Computed values

Within optB88-vdW, C7H5Br2NO2 (space group P-1) (-1% uniaxial strain along [001]) is found to have a harmonic average of the effective mass of holes over crystal directions of 2.928 m_0.
ZrCoSi$_3$ (space group Cmmm) was studied in PBEsol, where its average volume per atom equals 14.7 Å³/atom.
SnPtO$_4$ (space group Cmmm) was studied in rev-vdW-DF2, where its enthalpy of formation equals -1.21 eV per atom.
Within PBEsol, MnRu$_2$Li (space group R$\bar{3}$m) is found to have a calculated E$_g$ of 0.00 eV.
Hg$_3$Zn$_2$STe$_4$ (space group R3m) was studied in r2SCAN+rVV10, where its calculated E$_g$ equals 0.00 eV.
Within HISS, Ni$_2$Pd$_2$SbAs (space group P4mm) is found to have an average volume per atom of 14.8 Å³/atom.
Pt$_{10}$GaPb (space group Pmmm) was studied in r2SCAN, where its mass per unit volume equals 19.51 g/cm³, its mean nearest-neighbour distance equals 2.759 Å, its a equals 3.937 Å, its unit-cell parameter b equals 4.014 Å, its lattice parameter c equals 12.00 Å and its ⟨d$_{NN}$⟩ (Ga site, 12-fold coordination) equals 2.756 Å.
Cd$_5$ZnSe$_4$Te$_2$ (space group P3m1) was studied in PET-OMat-S+D3(BJ) (machine-learned potential), where its bulk modulus equals 46 GPa.